GGA-PBE gives VZr (space group Pm-3m) (remark: not the ground state) a V/N of 19 Å³ per atom.